Task: estimate the PET-OMAD-S (machine-learned potential) result for a neutral Cu-on-Ga antisite defect in tetragonal CuGaSnSe4 (I-4) (35-atom host supercell, chemical potentials taken from the elemental phases).
Answer: E_f 1.63 eV